crystal, space group, case, method, result
MgMnF4, "Cmmm, no. 65", +1% [010] uniaxial strain, PBE, lattice parameter a 6.849 Å; unit-cell parameter b 6.934 Å; lattice parameter c 3.195 Å; D_calc 3.397 g/cc; mean nearest-neighbour (NN) spacing 2.046 Å; shortest Mg–X distance (X in the first shell) 2.010 Å
Ta3VSe10, "Amm2, no. 38", at 0.5 gigapascals, r2SCAN, lattice parameter a 8.632 Å; unit-cell parameter b 8.674 Å; lattice parameter c 11.80 Å; D_calc 5.200 g/cc; mean nearest-neighbour (NN) spacing 2.359 Å; shortest Se–X distance (X in the first shell) 2.268 Å
Sn2GeTe3, "P-3m1, no. 164", (11-20)-plane biaxial strain: +2%, PBEsol, lattice parameter a 4.374 Å; lattice parameter c 11.06 Å; D_calc 6.383 g/cc; mean nearest-neighbour (NN) spacing 3.068 Å; shortest Ge–X distance (X in the first shell) 2.991 Å; longest center-to-vertex distance in the Ge coordination polyhedron 3.041 Å
HfTiS2Se2, -, "2D sheet, uniaxial ε = +1.6% along the shortest lattice translation", PBE, lattice parameter a 3.658 Å; unit-cell parameter b 6.209 Å; mean nearest-neighbour (NN) spacing 2.513 Å; out-of-plane distance between the outermost atoms 3.007 Å; shortest Se–X distance (X in the first shell) 2.563 Å; longest center-to-vertex distance in the Se coordination polyhedron 2.696 Å